Simulation summary

Within DFT (PBEsol), ZrCo6Si6 in P6/mmm is found to have a bulk modulus K of 221 GPa.
A Sn substitutional on Al (site 1 of 3) in MgLa<sub>2</sub>Zn<sub>3</sub>Al<sub>4</sub> in C222 (1 in every 12 substituted) was studied in DFT (r2SCAN), where its substitution energy E<sub>sub</sub> equals 0.09 eV.
Within rMS-RPBEl, a neutral vacancy on the P sublattice (site 1 of 5) in In<sub>5</sub>GaP<sub>5</sub>As in Pmm2 (24-atom supercell, referenced to the pure elements) (remark: doubtful: it includes the strain energy of another functional's geometry) is found to have a defect formation enthalpy ΔH<sub>f</sub> of 2.20 eV.
Within TPSS, the (110) surface of Mg3BN3 in P4/mmm (4.4 Å film) is found to have an EA of 2.97 eV.
A neutral vacancy on the S sublattice (4-fold site) in MnBiS<sub>2</sub>Br in C2/m (30-atom simulation cell) was studied in DFT (PBEsol) (remark: not the ground state), where its cell spin magnetic moment equals 30 μB and its maximum local spin moment equals 4.337 μB.
antifluorite dilithium sulfide was studied in DFT (r2SCAN), where its computed direct band gap equals 5.154 eV.
YScZnIn in F-43m was studied in DFT (PBEsol), where its atomic volume equals 21.9 Å^3/atom.
Within hybrid DFT (HSE06), the (100) surface of K4AgCl5 in I4 (19.1 Å film) is found to have an EA of 1.70 eV.
Within DFT (r2SCAN), Ca6VO8 in Fm-3m is found to have a density of states within about 0.4 eV of the Fermi energy of 0.271 states/eV per atom, a spin polarization near E<sub>F</sub> of 100 % and a maximum local spin moment of 1.012 μB.
Fe<sub>2</sub>Co<sub>3</sub>PdPt in Cm was studied in DFT (LDA), where its density of states within about 0.4 eV of the Fermi energy equals 1.200 states/eV per atom, its spin polarization near E<sub>F</sub> equals -39.26 % and its maximum local spin moment equals 2.638 μB.
Hg2Mg2BeSe3Te2 in Cm was studied in DFT (LDA) (remark: doubtful: it includes the strain energy of another functional's geometry), where its formation enthalpy equals -0.56 eV atom⁻¹.
Within hybrid DFT (HSE06), a Ta<sub>4</sub>W<sub>5</sub>(10-10) slab in P-3m1 (slab thickness = 3.9 Å) (remark: doubtful) is found to have a density of states within about 0.2 eV of the Fermi energy of 0.675 states/eV per atom.
A nanosheet of WMo<sub>2</sub>Se<sub>6</sub> was studied in DFT (PBEsol), where its lattice parameter along the a axis equals 3.268 Å, its b equals 16.98 Å and its thickness t measured between outermost atomic centres equals 3.338 Å.
Within DFT (PBEsol), a Ti substitutional on Ru (site 1 of 3) in Ru<sub>2</sub>Ge<sub>3</sub> in P-4c2 (1 in every 16 substituted) (remark: doubtful) is found to have a substitution energy E<sub>sub</sub> of 1.37 eV.
Mg4RhPd2Au in R-3m was studied in PET-OMat-S (machine-learned potential), where its atomic volume equals 16.3 Å^3/atom.
Within DFT (r2SCAN), a neutral H interstitial in RbHS (rubidium bisulfide) in Cmcm (24-atom supercell, referenced to the pure elements) is found to have a defect formation enthalpy ΔH<sub>f</sub> of 1.80 eV.
The (110) surface of TiCrMnAl in F-43m (4.2 Å film) was studied in DFT (LDA) (remark: doubtful), where its net magnetic moment μ equals 1.21 Bohr magnetons per atom.
Within AM05, P substituting for O (site 8 of 9) in Ba2Ru7O18 in P-1 (1 in 18) is found to have a density of states within about 0.4 eV of the Fermi energy of 0.649 states/eV per atom, a spin polarization near E<sub>F</sub> of -1.96 %, a cell spin magnetic moment of 0.622 μB and a maximum local spin moment of 0.388 μB.
I substituting for S (site 2 of 3) in Mg2Cd2S3Se in P3m1 (1 in 12) was studied in DFT (PBEsol), where its substitution energy E<sub>sub</sub> equals 1.87 eV.
A S substitutional on I (site 2 of 2) in InSnI<sub>3</sub> in Cmcm (1 in every 18 substituted) was studied in DFT (LDA) (remark: doubtful: it includes the strain energy of another functional's geometry), where its substitution energy E<sub>sub</sub> equals 1.20 eV.
Within DFT (r2SCAN), Y<sub>4</sub>Hf<sub>3</sub> in I4/mmm is found to have a computed bandgap of 0.00 eV.
Ti<sub>4</sub>N<sub>2</sub>AsSb in P-6m2 was studied in mTASK, where its density of states within about 0.4 eV of the Fermi energy equals 0.444 states/eV per atom.
Within PET-OMat-S (machine-learned potential), Pt<sub>2</sub>Cu<sub>5</sub>Ge in Pbam is found to have a bulk modulus K of 160 GPa.
Within hybrid DFT (HSE06), a Bi substitutional on Sn (site 1 of 2) in Si<sub>2</sub>GeSn in R3m (1 in every 8 substituted) is found to have a substitution energy E<sub>sub</sub> of 1.30 eV.